A neutral P monovacancy (site 1 of 2) in YNaP2S6 [P-1] (40-atom supercell, elemental reference states) was studied in r²SCAN, where its ΔEf equals 3.45 eV.

A neutral vanadium monovacancy in MoV2Ge6 [C222] (36-atom supercell, elemental reference states) was studied in GGA-PBEsol, where its ΔEf equals 1.97 eV.

A neutral Pt-on-Ga antisite (site 2 of 3) in Ga4PdPt3Ba2 [C222] (30-atom supercell, elemental reference states) was studied in WC (remark: doubtful: it includes the strain energy of another functional's geometry), where its ΔEf equals 0.64 eV.

Within r²SCAN, a neutral Si-on-Ge antisite (next to 1 Ge, 2 Si and 1 Sn) in SnGe2Si13 [Cm] (32-atom supercell, elemental reference states) (remark: doubtful: it includes the strain energy of another functional's geometry) is found to have a ΔEf of -0.01 eV.